crystal  space group  method  V/N [Å^3/atom]
GaIn5N6  Amm2  r2SCAN  14.3